First-principles data

We ran r2SCAN on a (10-11)-oriented surface of Hf₃SiC₂ (space group P6₃/mmc) and found that its E_surf is 2.30 J m⁻². We ran r²SCAN+rVV10 on ordered Hg₀.₅Cd₀.₅Se₀.₄S₀.₆ (space group P2) and found that its heat of formation is -0.48 eV/atom. When MgCaTe₂ (space group R-3m) is calculated with DD-RSH-CAM with spin-orbit coupling, the calculated energy by which the lowest direct gap exceeds the band gap with the DD-RSH-CAM functional is 0.92 eV. When WTl₂O₄ (space group P-1) is calculated with r²SCAN+rVV10, the theoretical density is 8.47 g cm⁻³ and the atomization energy per atom is 5.23 eV/atom. When WTl2O4 (hexagonal) is measured, the density is 7.854 g/cm³. We ran r2SCAN on RuPt4 (space group P4/nmm) and found that its heat of formation is -0.01 eV/atom. When interstitial H in Mn6Fe4Ge5Si (space group Amm2) is calculated with r2SCAN, the binding energy of a single interstitial H atom is -0.11 eV, the relaxation volume Ω_rel of an interstitial hydrogen atom is -0.9 Å³, the net cell magnetic moment change ΔM for one added H atom is -1.07 μB and the drop in the cell's total magnetization with one H atom added is 1.07 μB. We ran HSE06 on Ta₂LaCsO₇ (space group Pmc2₁) and found that its calculated E_g is 4.19 eV. We ran r2SCAN on a (11-20)-oriented surface of strontium chlorapatite (Sr₅P₃O₁₂Cl) and found that its E_surf is 0.81 J m⁻².